Simulation summary

Task: estimate the r²SCAN result for Co(Si) (site 3 of 7) in Ge5Si7 in Pmm2 (sublattice concentration 1/28).
Answer: unit-cell edge length a 3.906 Å, lattice constant b 3.917 Å, unit-cell parameter c 16.50 Å, ⟨d⟩ from the doped site to its 4 NNs 2.321 Å and change in average atomic volume -0.424 %